Simulation summary

| compound | space group | case | method | result |
|---|---|---|---|---|
| MgAg2Ga | #225 | (111) surface, terminated by half a plane of Mg, with Ag beneath | r2SCAN | work function 3.72 eV |
| double perovskite Sr2GdSbO6 | - | (010) surface, O-terminated, with O and SrO beneath | r2SCAN | outer atoms move out from slab middle (O) -0.38 Å |